Calculated properties

## Na2AlGaF8 (Amm2, No. 38)
DFT (PBEsol) results
remark: doubtful: the cell and its end members may not have kept one structure
energy of mixing from NaAlF4 and NaGaF4 in the Cmcm structure: 4.596 meV/atom